Relaxed structures from a DFT study of Ni on Al's site in YAl3N4 (Cm)

They can include metastable forms and reference structures, such as a clean host or a free molecule. Learned potentials proposed many of the starting structures, and made any amorphous part.

A periodic cell (Al26N36NiY9, charge +5, net moment 2 μB), relaxed in DD-RSH-CAM with forces of up to 0.19 eV/Å left:
72
Lattice="0 -9.8123 0 9.1326 0 5.0285 -8.6343 -4.9061 5.0669" pbc="T T T"
Y 0.045 -3.176 0.077
Y -0.034 -0.052 0.059
N 0.149 -4.874 1.28
N 0.195 -8.235 1.382
Al 2.223 -1.595 1.68
N 0.39 -1.536 1.746
Al 2.051 -8.072 1.979
Al 1.863 -4.889 2.031
Al -1.504 -8.098 2.306
Al -1.375 -4.936 2.37
Al -1.399 -1.734 2.497
Ni 0.386 -9.609 3.022
N -1.584 -9.801 3.163
N 4.73 -8.152 3.388
N -1.2 -6.561 3.355
N 4.749 -4.916 3.409
N -1.229 -3.354 3.504
N 4.547 -1.641 3.481
N 1.472 -8.151 3.798
N -4.735 -9.822 3.875
N 1.311 -4.978 3.914
N -4.671 -3.295 3.852
N -4.579 -6.522 3.953
N 7.208 -3.235 4.026
N 7.168 -0.046 3.995
Al 0.451 -6.668 4.268
Al -5.508 -4.907 4.374
Al -5.493 -11.544 4.516
Al 6.273 -8.208 4.498
Al -5.451 -8.104 4.492
Al 6.332 -4.923 4.458
Al 6.203 -1.658 4.538
Al 0.123 -3.814 4.66
Y -8.582 -11.468 5.04
Y 2.886 -11.419 4.992
Y -2.767 -9.795 5.002
Y -2.645 -6.516 5.017
Y 3.248 -4.941 5.013
Y -2.841 -3.32 5.02
Y 3.284 -8.213 5.054
N 0.574 -10.117 5.738
N -2.55 -11.455 6.322
N 3.548 -9.948 6.294
N 3.306 -3.212 6.265
N -2.565 -8.164 6.384
N 5.958 -8.131 6.407
N 3.32 -6.553 6.386
N -2.487 -4.904 6.409
N -5.662 -4.834 6.413
N -5.746 -11.389 6.451
N 0.066 -9.541 6.505
N -5.723 -8.195 6.463
N 5.999 -4.92 6.454
N 0.117 -3.367 6.539
N 6.104 -1.747 6.472
N 0.102 -6.571 6.573
Al 5.026 -3.276 7.026
Al 5.295 -9.871 7.055
Al 5.025 -6.523 7.093
Al -0.844 -5.004 7.224
Al -1.154 -11.988 7.293
Al -1.074 -7.826 7.321
Al -4.015 -11.42 7.498
Al -4.019 -8.196 7.538
Al 1.875 -6.576 7.505
Al -3.958 -4.897 7.537
Al 1.964 -3.304 7.539
Al 2.71 -9.841 7.897
N 2.063 -11.478 8.498
N 2.052 -8.201 8.55
N 1.948 -4.938 8.527
N -1.413 -11.522 9.038

A periodic cell (Al26N36NiY9, charge +3), relaxed in DD-RSH-CAM with forces of up to 0.14 eV/Å left:
72
Lattice="0 -9.8123 0 9.1326 0 5.0285 -8.6343 -4.9061 5.0669" pbc="T T T"
Y 0.073 -6.641 0.062
Y -0.039 -9.865 0.15
N 0.146 -4.906 1.273
N 0.331 -1.725 1.506
N 0.2 -8.268 1.585
Al 2.133 -1.642 1.645
Al 1.853 -4.886 2.035
Al 2.035 -8.109 2.084
Al -1.527 -8.083 2.335
Al -1.35 -4.907 2.396
Al -1.329 -1.738 2.433
N -1.598 -9.825 3.082
N 4.729 -8.175 3.395
N -1.197 -6.524 3.392
N 4.745 -4.935 3.41
N -1.216 -3.316 3.513
N 4.521 -1.666 3.508
Ni 0.218 -9.219 3.61
N -4.709 -9.845 3.891
N 1.585 -7.953 3.892
N 1.311 -4.867 3.924
N -4.639 -3.301 3.887
N -4.582 -6.514 3.959
N 7.193 -0.06 4.008
Al 6.322 -8.191 4.418
Al 0.463 -6.562 4.392
Al -5.511 -4.903 4.402
Al 6.348 -4.939 4.432
Al -5.42 -8.122 4.495
Al 6.222 -1.691 4.483
Al -5.474 -11.553 4.552
Al 0.166 -3.663 4.673
Y 2.798 -11.378 5.023
Y -2.697 -9.841 4.991
Y -2.656 -6.514 5.03
Y 3.248 -4.889 5.008
Y 3.357 -8.187 5.127
Y -2.794 -3.324 5.072
N 0.29 -10.167 5.209
N -0.176 -9.952 6.334
N 3.584 -9.964 6.316
N -2.615 -8.18 6.333
N 3.293 -3.184 6.296
N -2.553 -11.47 6.358
N 5.964 -8.104 6.383
N 3.34 -6.478 6.403
N -5.708 -4.876 6.449
N -2.525 -4.938 6.439
N 6.128 -1.77 6.437
N -5.766 -11.421 6.472
N -5.722 -8.214 6.465
N 0.104 -6.579 6.514
N 6.018 -4.897 6.457
N 0.115 -3.351 6.56
Al 5.344 -9.895 7.049
Al 5.032 -3.256 7.036
Al -0.97 -8.082 7.121
Al 5.043 -6.483 7.102
Al -0.923 -11.635 7.197
Al -0.863 -4.994 7.231
Al -4.009 -11.447 7.503
Al -4.016 -8.2 7.532
Al 1.879 -6.556 7.5
Al 1.928 -3.304 7.546
Al -3.997 -4.932 7.554
Al 2.715 -9.865 7.896
N 2.065 -11.489 8.549
N 2.108 -8.198 8.501
N 1.933 -4.929 8.561
N -1.353 -11.495 9.026
N -1.437 -8.188 8.96
Y 0.516 -8.182 10.027

A periodic cell (Al26N36NiY9, charge +3, net moment 2 μB), relaxed in DD-RSH-CAM with forces of up to 0.58 eV/Å left:
72
Lattice="0 -9.8123 0 9.1326 0 5.0285 -8.6343 -4.9061 5.0669" pbc="T T T"
Y 0.032 -3.16 0.019
Y -0.032 -9.831 0.12
N 0.174 -8.143 1.349
N 0.14 -4.827 1.277
N 0.378 -1.586 1.69
Al 2.192 -1.597 1.696
Al 1.966 -8.053 1.99
Al 1.851 -4.865 2.033
Al -1.464 -8.055 2.296
Al -1.358 -4.895 2.393
Al -1.361 -1.713 2.468
N -1.597 -9.77 3.102
N 4.71 -8.177 3.411
N -1.193 -6.512 3.382
N 4.734 -4.931 3.409
N -1.226 -3.303 3.524
N 4.508 -1.665 3.492
Ni 0.322 -9.498 3.582
N 1.499 -7.973 3.8
N -4.71 -9.827 3.89
N 1.306 -4.876 3.929
N -4.647 -3.296 3.874
N -4.572 -6.515 3.955
N 7.181 -0.07 4.005
Al 6.306 -8.19 4.438
Al 0.444 -6.57 4.37
Al -5.509 -4.905 4.386
Al 6.336 -4.931 4.434
Al -5.475 -11.542 4.537
Al -5.426 -8.114 4.501
Al 6.219 -1.685 4.482
Al 0.154 -3.68 4.687
Y -2.712 -9.852 5.004
Y -2.644 -6.563 5.035
Y 3.245 -4.911 5.012
Y 2.814 -11.391 5.065
Y 3.269 -8.212 5.078
Y -2.818 -3.369 5.066
N 0.523 -10.321 5.426
N -2.606 -11.51 6.332
N 3.609 -9.941 6.315
N 3.299 -3.214 6.298
N -2.576 -8.216 6.363
N 5.99 -8.097 6.388
N 3.335 -6.529 6.386
N -2.533 -4.979 6.436
N -5.7 -4.831 6.423
N 6.134 -1.756 6.447
N -5.772 -11.385 6.462
N -0.129 -10.017 6.464
N -5.721 -8.188 6.46
N 0.109 -6.608 6.509
N 6.009 -4.899 6.457
N 0.086 -3.383 6.574
Al 5.032 -3.259 7.035
Al 5.353 -9.853 7.052
Al 5.044 -6.51 7.09
Al -0.991 -11.667 7.183
Al -0.929 -8.121 7.161
Al -0.873 -5.018 7.229
Al -4.032 -11.452 7.503
Al -4.011 -8.202 7.531
Al 1.875 -6.575 7.494
Al 1.924 -3.318 7.542
Al -4.001 -4.919 7.553
Al 2.712 -9.847 7.883
N 2.092 -11.49 8.503
N 2.081 -8.199 8.538
N 1.94 -4.952 8.542
N -1.414 -11.495 9
N -1.41 -8.187 9.001
Y 0.539 -11.41 10.033

A periodic cell (Al26N36NiY9, charge +2, net moment 3 μB), relaxed in DD-RSH-CAM with forces of up to 0.19 eV/Å left:
72
Lattice="0 -9.8123 0 9.1326 0 5.0285 -8.6343 -4.9061 5.0669" pbc="T T T"
Y 0.004 -9.808 0.05
N 0.138 -4.909 1.326
N 0.192 -8.168 1.435
N 0.191 -1.643 1.429
Al 1.978 -8.157 1.987
Al 1.976 -1.655 1.984
Al 1.857 -4.905 2.066
Al -1.389 -8.079 2.395
Al -1.359 -4.907 2.432
Al -1.388 -1.735 2.393
N -1.2 -9.814 3.251
N 4.674 -8.166 3.448
N 4.726 -4.909 3.439
N 4.673 -1.649 3.448
N -1.238 -6.529 3.458
N -1.237 -3.285 3.456
N 1.234 -8.093 3.82
N 1.234 -1.717 3.82
N 1.299 -4.905 3.946
N -4.552 -9.812 3.954
N -4.627 -6.532 3.95
N -4.626 -3.277 3.95
N 7.22 -0.001 3.976
Al -5.516 -4.905 4.437
Al -5.478 -11.437 4.457
Al -5.478 -8.186 4.456
Al 6.309 -8.172 4.455
Al 0.353 -6.452 4.49
Al 6.334 -4.905 4.464
Al 0.353 -3.359 4.488
Al 6.305 -1.641 4.456
Ni 0.393 -9.811 4.626
Y 3.141 -11.451 5.017
Y -2.603 -9.813 5.019
Y 3.141 -8.177 5.017
Y 3.237 -4.906 5.038
Y -2.731 -13.086 5.083
Y -8.602 -11.464 5.063
Y -8.603 -8.167 5.065
Y -2.732 -6.541 5.083
N 3.347 -9.814 6.343
N -2.551 -11.412 6.382
N -2.553 -8.215 6.383
N 3.346 -6.565 6.36
N -2.548 -4.907 6.425
N 3.344 -3.249 6.361
N -5.781 -11.431 6.496
N -5.781 -8.191 6.495
N 6.021 -8.162 6.492
N 0.113 -6.548 6.505
N -5.775 -4.906 6.5
N 6.016 -4.906 6.496
N 0.115 -3.264 6.504
N 6.021 -1.651 6.493
N 0.115 -9.812 6.676
Al 5.054 -9.812 7.098
Al 5.046 -6.533 7.117
Al 5.046 -3.279 7.117
Al -0.858 -11.447 7.178
Al -0.86 -8.178 7.178
Al -0.847 -4.905 7.165
Al -4.019 -11.423 7.509
Al 1.899 -9.814 7.534
Al -4.02 -8.206 7.511
Al 1.894 -6.548 7.509
Al -4.012 -4.907 7.538
Al 1.893 -3.268 7.51
N 2.033 -11.447 8.503
N 2.032 -8.18 8.504
N 1.97 -4.909 8.507
N -1.413 -11.462 9.036
N -1.413 -8.159 9.037

A periodic cell (Al26N36NiY9, charge +1, net moment 4 μB), relaxed in DD-RSH-CAM with forces of up to 0.12 eV/Å left:
72
Lattice="0 -9.8123 0 9.1326 0 5.0285 -8.6343 -4.9061 5.0669" pbc="T T T"
Y 0.011 -9.812 0.047
N 0.157 -4.908 1.33
N 0.201 -8.17 1.408
N 0.201 -1.642 1.407
Al 1.97 -8.158 1.982
Al 1.97 -1.654 1.981
Al 1.873 -4.906 2.065
Al -1.358 -8.171 2.446
Al -1.341 -4.907 2.435
Al -1.358 -1.642 2.446
N -1.323 -9.813 3.356
N -1.218 -6.534 3.442
N 4.728 -4.907 3.433
N -1.218 -3.279 3.44
N 4.672 -8.179 3.458
N 4.672 -1.637 3.459
N 1.252 -8.095 3.821
N 1.253 -1.716 3.821
N -4.631 -9.811 3.947
N -4.62 -6.535 3.945
N 1.311 -4.905 3.947
N -4.619 -3.274 3.945
Al -5.508 -4.905 4.437
Al -5.502 -11.448 4.453
Ni 0.341 -9.811 4.52
Al -5.502 -8.175 4.453
Al 6.305 -8.177 4.468
Al 0.363 -6.461 4.476
Al 6.338 -4.905 4.456
Al 0.363 -3.35 4.476
Al 6.305 -1.636 4.469
Y 3.134 -11.437 5.03
Y 3.133 -8.189 5.029
Y 3.245 -4.907 5.039
Y -2.709 -13.082 5.062
Y -8.619 -11.458 5.068
Y -2.719 -9.814 5.054
Y -8.618 -8.167 5.07
Y -2.709 -6.544 5.063
N -2.542 -11.449 6.399
N 3.359 -9.814 6.363
N -2.542 -8.178 6.399
N 3.347 -6.567 6.36
N -2.547 -4.907 6.411
N 3.347 -3.249 6.361
N -5.767 -11.435 6.5
N -5.768 -8.19 6.5
N 6.026 -8.164 6.484
N 0.121 -6.545 6.497
N -5.765 -4.906 6.495
N 6.019 -4.907 6.492
N 0.122 -3.268 6.497
N 6.026 -1.648 6.484
N 0.129 -9.812 6.68
Al 5.082 -9.812 7.117
Al 5.058 -6.547 7.107
Al 5.059 -3.265 7.107
Al -0.851 -11.436 7.171
Al -0.851 -8.189 7.171
Al -0.847 -4.906 7.154
Al -4.006 -11.443 7.521
Al 1.892 -9.814 7.534
Al -4.006 -8.185 7.521
Al 1.889 -6.543 7.505
Al -4.008 -4.908 7.528
Al 1.889 -3.272 7.505
N 2.013 -11.461 8.504
N 2.013 -8.166 8.504
N 1.983 -4.908 8.499
N -1.423 -11.465 9.035
N -1.422 -8.158 9.036
N -1.413 -4.906 9.029

A periodic cell (Al26N36NiY9, net moment 3 μB), relaxed in DD-RSH-CAM:
72
Lattice="0 -9.8123 0 9.1326 0 5.0285 -8.6343 -4.9061 5.0669" pbc="T T T"
N 0.153 -8.17 1.32
N 0.148 -4.907 1.33
N 0.152 -1.643 1.32
Al 1.859 -8.163 2.063
Al 1.851 -4.905 2.077
Al 1.859 -1.648 2.063
Al -1.32 -8.15 2.428
Al -1.327 -4.909 2.444
Al -1.32 -1.666 2.427
N -1.226 -9.814 3.39
N 4.708 -8.18 3.436
N -1.211 -6.538 3.44
N 4.712 -4.908 3.429
N -1.211 -3.277 3.439
N 4.708 -1.636 3.435
N 1.305 -8.123 3.92
N 1.307 -1.686 3.921
N -4.604 -9.811 3.976
N -4.622 -6.538 3.968
N 1.293 -4.904 3.951
N -4.622 -3.271 3.969
Ni 0.417 -9.811 4.441
Al -5.507 -11.444 4.477
Al -5.507 -8.178 4.478
Al 6.322 -8.176 4.454
Al 0.401 -6.526 4.461
Al -5.513 -4.905 4.473
Al 6.32 -4.905 4.454
Al 0.402 -3.284 4.46
Al 6.322 -1.634 4.453
Y 3.205 -11.444 5.038
Y 3.204 -8.184 5.037
Y 3.218 -4.907 5.038
Y -2.676 -9.813 5.06
Y -2.697 -6.545 5.055
Y -2.697 -3.272 5.055
N -2.564 -11.448 6.394
N 3.358 -9.813 6.383
N -2.564 -8.18 6.395
N 3.362 -6.545 6.374
N -2.565 -4.908 6.393
N 3.361 -3.27 6.374
N -5.807 -11.442 6.518
N -5.807 -8.181 6.518
N 6.029 -8.177 6.505
N 0.106 -6.54 6.516
N -5.816 -4.906 6.523
N 6.026 -4.905 6.501
N 0.106 -3.271 6.516
N 6.028 -1.634 6.504
N 0.095 -9.812 6.609
Al 5.06 -9.812 7.128
Al 5.061 -6.54 7.125
Al -0.862 -4.906 7.14
Al 5.06 -3.271 7.126
Al -0.861 -11.442 7.151
Al -0.861 -8.182 7.151
Al -4.037 -11.45 7.51
Al 1.879 -9.815 7.502
Al -4.038 -8.18 7.511
Al 1.894 -6.545 7.497
Al -4.036 -4.908 7.512
Al 1.894 -3.272 7.497
N 2.02 -11.453 8.489
N 2.02 -8.177 8.489
N 2.009 -4.909 8.482
N -1.428 -11.451 9.019
N -1.428 -8.17 9.019
N -1.421 -4.904 9.013
Y 0.51 -11.444 10.077
Y 0.51 -8.182 10.078
Y 0.51 -4.907 10.085

A periodic cell (Al26N36NiY9, charge -1, net moment 2 μB), relaxed in DD-RSH-CAM with forces of up to 0.19 eV/Å left:
72
Lattice="0 -9.8123 0 9.1326 0 5.0285 -8.6343 -4.9061 5.0669" pbc="T T T"
Y -0.023 -9.792 0.047
Y -0.032 -6.576 0.034
N 0.389 -8.177 1.333
N 0.184 -4.928 1.35
N 0.186 -1.648 1.329
Al 2.094 -8.155 2.046
Al 1.898 -4.907 2.08
Al 1.902 -1.669 2.076
Al -1.283 -4.931 2.475
Al -1.283 -1.617 2.462
Al -0.437 -8.206 2.93
N 4.638 -8.175 3.32
N -1.134 -9.835 3.434
N 4.751 -4.89 3.424
N -1.183 -3.28 3.436
N 4.758 -1.641 3.41
N -1.062 -6.523 3.52
N -4.615 -9.799 3.929
N 1.282 -8.064 3.899
N -4.615 -6.542 3.928
N 1.441 -1.81 3.905
N 7.166 -6.569 3.973
N 1.354 -4.882 3.969
N -4.597 -3.267 3.993
N 7.212 -3.249 3.982
Al 6.215 -8.178 4.441
Al 0.449 -3.285 4.447
Al -5.491 -11.429 4.488
Al -5.495 -8.172 4.472
Al -5.501 -4.912 4.481
Al 6.337 -4.905 4.468
Al 6.333 -1.621 4.469
Al 0.5 -6.435 4.605
Ni 0.522 -9.965 4.706
Y -2.653 -9.794 4.975
Y -2.669 -6.545 4.994
Y 3.259 -4.859 5.039
Y 3.279 -1.668 5.034
Y -2.661 -13.071 5.065
Y -8.611 -8.195 5.074
Y 3.251 -8.186 5.072
N 5.591 -8.175 6.23
N -2.524 -11.408 6.365
N 3.224 -9.863 6.378
N -2.536 -8.168 6.355
N 3.247 -6.484 6.36
N -2.528 -4.924 6.361
N 3.373 -3.271 6.434
N -5.717 -11.397 6.505
N -5.769 -8.193 6.498
N -5.731 -4.945 6.506
N 6.036 -4.925 6.516
N 0.117 -3.257 6.541
N 6.018 -1.624 6.5
N 0.117 -6.521 6.583
N 0.079 -9.803 6.802
Al 4.986 -9.778 7.061
Al 4.988 -6.574 7.058
Al -0.872 -11.433 7.202
Al -0.872 -8.174 7.19
Al -0.858 -4.89 7.164
Al 5.084 -3.268 7.152
Al -3.994 -11.411 7.477
Al -4 -8.177 7.482
Al 1.866 -6.52 7.545
Al -4.003 -4.934 7.474
Al 1.896 -3.265 7.541
Al 1.85 -9.823 7.581
N 2.026 -8.157 8.523
N 1.988 -4.896 8.547
N 2.004 -11.461 8.568
N -1.443 -14.69 9.015

A periodic cell (Al26N36NiY9, charge -2, net moment 1 μB), relaxed in DD-RSH-CAM with forces of up to 0.25 eV/Å left:
72
Lattice="0 -9.8123 0 9.1326 0 5.0285 -8.6343 -4.9061 5.0669" pbc="T T T"
Y -0.029 -9.79 0.048
Y -0.04 -6.582 0.023
N 0.403 -8.175 1.314
N 0.186 -4.932 1.334
N 0.191 -1.661 1.3
Al 2.108 -8.11 2.042
Al 1.897 -4.893 2.074
Al 1.899 -1.665 2.068
Al -1.272 -1.616 2.443
Al -1.278 -4.939 2.47
Al -0.345 -8.234 2.966
N 4.624 -8.179 3.327
N -1.162 -9.825 3.359
N 4.741 -4.884 3.423
N -1.2 -3.284 3.418
N 4.736 -1.635 3.414
N -1.061 -6.528 3.515
N 1.365 -7.906 3.819
N -4.58 -9.794 3.943
N -4.602 -6.538 3.925
N 1.452 -1.842 3.863
N 7.182 -9.791 3.956
N 7.148 -6.579 3.98
N 1.342 -4.84 3.96
N -4.581 -3.267 3.988
N 7.192 -3.245 3.993
Al 6.198 -8.181 4.447
Al 0.438 -3.251 4.428
Al -5.471 -11.421 4.488
Al -5.475 -8.173 4.474
Al -5.492 -4.909 4.486
Al 6.325 -4.911 4.47
Al 6.312 -1.621 4.475
Al 0.519 -6.403 4.569
Ni 0.322 -10.231 4.889
Y -2.597 -9.807 4.97
Y -2.658 -6.554 4.988
Y 3.242 -4.856 5.026
Y 3.233 -1.647 5.038
Y -2.652 -13.071 5.066
Y 3.202 -8.187 5.074
N 5.592 -8.176 6.233
N -2.539 -11.417 6.378
N 3.251 -9.859 6.413
N -2.531 -8.175 6.358
N 3.247 -6.477 6.354
N -2.525 -4.932 6.358
N 3.368 -3.266 6.425
N -5.7 -11.372 6.479
N -5.76 -8.186 6.482
N -5.724 -4.935 6.494
N 6.031 -4.926 6.51
N 6.015 -1.631 6.486
N 0.12 -6.524 6.587
N 0.115 -3.272 6.572
N 0.077 -9.808 6.907
Al 4.985 -6.579 7.05
Al 5.008 -9.775 7.075
Al 5.081 -3.262 7.141
Al -0.877 -11.435 7.199
Al -0.871 -8.181 7.204
Al -0.858 -4.898 7.173
Al -4.004 -11.41 7.483
Al -4.003 -8.171 7.479
Al 1.871 -6.514 7.542
Al -4.008 -4.93 7.468
Al 1.901 -3.262 7.546
Al 1.862 -9.822 7.59
N 2.046 -8.145 8.531
N 2.023 -11.464 8.582
N 1.997 -4.893 8.553
Y 0.516 -8.204 10.08

A periodic cell (Al26N36NiY9, charge -3), relaxed in DD-RSH-CAM with forces of up to 0.11 eV/Å left:
72
Lattice="0 -9.8123 0 9.1326 0 5.0285 -8.6343 -4.9061 5.0669" pbc="T T T"
Y 0 -9.809 0.055
N 0.143 -8.114 1.316
N 0.115 -4.909 1.302
N 0.141 -1.698 1.311
Al 1.865 -8.141 2.093
Al 1.823 -4.905 2.054
Al 1.861 -1.668 2.09
Al -1.433 -8.121 2.305
Al -1.433 -1.697 2.304
Al -1.359 -4.91 2.433
N -1.81 -9.815 2.882
N 4.69 -8.172 3.392
N -1.271 -6.552 3.424
N 4.696 -4.908 3.44
N -1.271 -3.265 3.421
N 4.689 -1.646 3.39
N 1.413 -7.92 3.896
N -4.601 -6.528 3.946
N 1.191 -4.901 3.915
N -4.602 -3.284 3.945
N 1.405 -1.877 3.894
Ni 1.225 -9.804 4.014
N 7.196 -9.812 3.983
N 7.151 -6.565 3.994
N 7.152 -3.246 3.994
N -4.482 -9.81 4.111
Al 0.381 -6.537 4.424
Al 0.38 -3.266 4.423
Al 6.27 -1.648 4.449
Al -5.437 -11.422 4.51
Al -5.439 -8.201 4.51
Al 6.272 -8.164 4.451
Al -5.519 -4.906 4.457
Al 6.291 -4.905 4.48
Y -2.377 -9.817 4.986
Y 3.114 -4.909 4.979
Y -2.712 -13.076 5.07
Y 3.249 -11.381 5.088
Y 3.252 -8.245 5.094
Y -2.711 -6.549 5.073
N -2.543 -11.423 6.386
N -2.542 -8.206 6.385
N 5.94 -8.049 6.376
N 3.306 -6.496 6.364
N -5.807 -4.907 6.41
N -2.579 -4.906 6.409
N 3.303 -3.317 6.36
N 5.941 -1.766 6.374
N -5.793 -11.424 6.503
N -5.794 -8.199 6.504
N 6.002 -4.906 6.495
N 3.497 -9.817 6.55
N 0.078 -6.539 6.578
N 0.078 -3.27 6.577
N 0.083 -9.813 7.099
Al 5.013 -6.511 7.086
Al 5.011 -3.301 7.084
Al -0.874 -11.425 7.238
Al 5.303 -9.814 7.241
Al -0.874 -8.2 7.237
Al -0.882 -4.905 7.181
Al -4.043 -11.428 7.486
Al -4.043 -8.203 7.484
Al 1.886 -6.539 7.516
Al -4.112 -4.908 7.497
Al 1.885 -3.278 7.516
Al 1.935 -9.817 7.569
N 2.104 -11.484 8.536
N 2.101 -8.147 8.535
N 1.976 -4.908 8.513
Y 0.509 -11.43 10.014
Y 0.509 -8.199 10.017

A periodic cell (Al26N36NiY9, charge -3), relaxed in DD-RSH-CAM with forces of up to 0.11 eV/Å left:
72
Lattice="0 -9.8123 0 9.1326 0 5.0285 -8.6343 -4.9061 5.0669" pbc="T T T"
Y 0.008 -9.814 0.066
N 0.142 -8.111 1.319
N 0.115 -4.908 1.299
N 0.142 -1.704 1.317
Al 1.866 -8.116 2.088
Al 1.824 -4.906 2.052
Al 1.864 -1.694 2.087
Al -1.431 -8.119 2.311
Al -1.431 -1.697 2.309
Al -1.361 -4.908 2.432
N -1.772 -9.814 2.916
N 4.7 -8.161 3.391
N -1.277 -6.548 3.423
N 4.691 -4.907 3.442
N -1.276 -3.267 3.421
N 4.7 -1.654 3.389
N 1.431 -7.868 3.876
N 1.192 -4.902 3.911
N 1.424 -1.931 3.876
Ni 1.155 -9.807 4.035
N 7.204 -9.812 3.992
N 7.155 -6.559 3.993
N -4.599 -6.526 3.952
N -4.599 -3.285 3.952
N 7.155 -3.253 3.993
N -4.493 -9.811 4.1
Al 0.374 -6.519 4.411
Al 0.374 -3.287 4.411
Al -5.44 -11.427 4.505
Al -5.441 -8.197 4.505
Al 6.276 -8.163 4.451
Al -5.522 -4.906 4.464
Al 6.287 -4.906 4.482
Al 6.276 -1.649 4.45
Y -2.423 -9.816 4.988
Y 3.112 -4.909 4.979
Y -2.708 -13.083 5.077
Y 3.251 -11.383 5.067
Y 3.252 -8.243 5.072
Y -2.708 -6.543 5.08
N -2.54 -11.423 6.386
N -2.539 -8.206 6.385
N 5.951 -8.055 6.385
N 3.309 -6.496 6.367
N -5.826 -4.907 6.424
N -2.585 -4.906 6.422
N 3.308 -3.317 6.364
N 5.951 -1.758 6.383
N -5.79 -11.422 6.492
N 3.495 -9.816 6.544
N -5.791 -8.203 6.492
N 6.003 -4.907 6.497
N 0.076 -6.54 6.579
N 0.076 -3.271 6.579
N 0.099 -9.813 7.068
Al 5.011 -6.513 7.09
Al 5.011 -3.299 7.088
Al -0.87 -11.42 7.23
Al 5.292 -9.813 7.229
Al -0.869 -8.205 7.23
Al -0.883 -4.906 7.188
Al -4.038 -11.425 7.489
Al -4.037 -8.203 7.488
Al 1.885 -6.536 7.514
Al -4.125 -4.907 7.513
Al 1.886 -3.279 7.513
Al 1.945 -9.815 7.571
N 2.1 -11.486 8.536
N 2.099 -8.142 8.535
N 1.975 -4.906 8.516
Y 0.507 -11.429 10.016
Y 0.507 -8.198 10.017

A periodic cell (Al26N36NiY9, charge +1, net moment 2 μB), relaxed in DD-RSH-CAM with forces of up to 0.15 eV/Å left:
72
Lattice="0 -9.8123 0 9.1326 0 5.0285 -8.6343 -4.9061 5.0669" pbc="T T T"
Y 0.004 -9.812 0.004
N 0.129 -4.908 1.33
N 0.138 -1.645 1.35
N 0.138 -8.168 1.353
Al 1.862 -8.17 2.08
Al 1.833 -4.906 2.084
Al 1.862 -1.642 2.079
Al -1.371 -8.075 2.385
Al -1.368 -1.739 2.384
Al -1.341 -4.907 2.45
N -1.137 -9.813 3.293
N 4.718 -8.168 3.414
N 4.717 -4.908 3.439
N 4.718 -1.647 3.415
N -1.229 -6.538 3.458
N -1.227 -3.276 3.457
N -4.548 -9.811 3.987
N 1.308 -8.151 3.955
N -4.634 -6.532 3.973
N 1.273 -4.905 3.954
N -4.633 -3.277 3.973
N 1.311 -1.659 3.955
Al 6.327 -8.173 4.428
Al 6.327 -1.638 4.429
Al -5.491 -11.44 4.48
Ni 0.473 -9.811 4.511
Al -5.492 -8.184 4.479
Al 0.388 -6.529 4.483
Al -5.534 -4.905 4.474
Al 6.328 -4.905 4.457
Al 0.389 -3.281 4.483
Y -2.58 -9.814 5.018
Y 3.241 -8.174 5.043
Y 3.207 -4.907 5.029
Y 3.242 -1.641 5.042
Y -2.721 -13.083 5.068
Y -2.722 -6.542 5.069
N -2.569 -11.41 6.375
N 3.369 -9.814 6.377
N -2.571 -8.217 6.376
N 3.353 -6.536 6.38
N -2.568 -4.907 6.403
N 3.353 -3.28 6.38
N -5.826 -11.44 6.524
N 0.104 -9.812 6.544
N -5.826 -8.183 6.524
N 6.019 -8.164 6.502
N 0.094 -6.544 6.519
N -5.836 -4.906 6.529
N 6.025 -4.906 6.507
N 0.094 -3.268 6.519
N 6.02 -1.648 6.503
Al -0.866 -11.455 7.148
Al 5.06 -9.812 7.125
Al -0.867 -8.17 7.148
Al 5.045 -6.523 7.134
Al -0.862 -4.906 7.143
Al 5.046 -3.289 7.134
Al -4.046 -11.429 7.5
Al 1.903 -9.814 7.497
Al -4.046 -8.199 7.501
Al 1.888 -6.546 7.5
Al -4.046 -4.908 7.512
Al 1.888 -3.271 7.5
N 2.031 -11.44 8.482
N 2.031 -8.188 8.482
N 1.983 -4.908 8.491
N -1.409 -11.447 9.011
N -1.408 -8.175 9.012
N -1.417 -4.905 9.015
Y 0.531 -11.447 10.074
Y 0.531 -8.181 10.075

A periodic cell (Al26N36NiY9, charge +2, net moment 1 μB), relaxed in DD-RSH-CAM with forces of up to 0.43 eV/Å left:
72
Lattice="0 -9.8123 0 9.1326 0 5.0285 -8.6343 -4.9061 5.0669" pbc="T T T"
N 0.107 -4.957 1.307
N 0.139 -1.763 1.254
N 0.086 -8.22 1.393
Al 1.858 -1.663 1.891
Al 1.851 -8.13 2.112
Al 1.82 -4.894 2.068
Al -1.457 -7.798 2.182
Al -1.377 -4.937 2.416
Al -1.302 -1.953 2.36
N 4.743 -8.136 3.348
N 4.716 -4.915 3.44
N -1.224 -6.543 3.464
N -1.295 -3.427 3.485
N 4.62 -1.639 3.48
N -0.389 -10.695 3.753
N 0.843 -11.313 3.936
N 1.276 -4.828 3.95
N -4.472 -9.797 3.983
N 1.464 -7.929 3.951
N -4.623 -6.495 4.002
N -4.648 -3.271 3.957
N 7.141 -3.229 3.977
N 7.182 -0.005 3.958
Al 6.341 -8.162 4.349
Al -5.451 -11.412 4.486
Al -5.441 -8.173 4.485
Al 0.43 -6.473 4.476
Al -5.544 -4.882 4.472
Al 6.309 -4.909 4.473
Al 0.251 -3.392 4.547
Al 6.258 -1.626 4.482
Y 2.958 -11.425 4.941
Y -2.407 -9.82 4.909
Ni 0.628 -9.452 4.878
Y -8.525 -11.491 5.012
Y 3.212 -4.881 5.022
Y 9.096 -0.044 5.035
Y -2.776 -13.086 5.102
Y 3.364 -8.116 5.051
Y -2.713 -6.536 5.084
N -2.551 -11.336 6.334
N 3.349 -9.857 6.316
N -2.579 -8.259 6.337
N 3.347 -3.186 6.309
N 3.346 -6.486 6.395
N -2.584 -4.918 6.427
N -5.833 -11.422 6.484
N -5.809 -8.18 6.538
N 5.969 -8.152 6.511
N 0.083 -6.532 6.53
N -5.871 -4.902 6.546
N 5.995 -4.899 6.503
N 0.082 -3.248 6.526
N 6.093 -1.621 6.594
N 0.101 -9.763 6.839
Al 5.035 -9.848 7.124
Al 5.025 -3.245 7.127
Al -0.87 -11.398 7.185
Al -0.924 -8.157 7.203
Al 4.998 -6.464 7.174
Al -0.877 -4.912 7.163
Al -4.049 -11.383 7.456
Al 1.931 -9.794 7.54
Al -4.029 -8.209 7.51
Al 1.888 -6.527 7.507
Al -4.066 -4.913 7.526
Al 1.926 -3.247 7.501
N 2.098 -11.425 8.481
N 2.11 -8.161 8.491
N 1.97 -4.872 8.498
N -1.387 -11.447 9.048
Y 0.508 -8.278 9.966
